- greenockite (CdS): r2SCAN+rVV10 donor level depth E_C − E_D (hydrogenic model) 30.5 meV, effective Bohr radius of a hydrogenic donor 27.0 angstrom, static relative permittivity ε_r screening a point charge 8.7
- Pt₂LuB [#180]: r2SCAN+rVV10 elongation ratio of the Wulff shape 1.1, degree of flatness of the equilibrium particle shape 1, percentage of total facet area from the dominant form in the equilibrium morphology 32 %, weighted surface energy γ̄ (Wulff shape) 2.18 J/m², formation energy of a 5-nanometer particle -0.799 eV per atom, equilibrium crystal shape (ECS) sphericity Ψ 0.96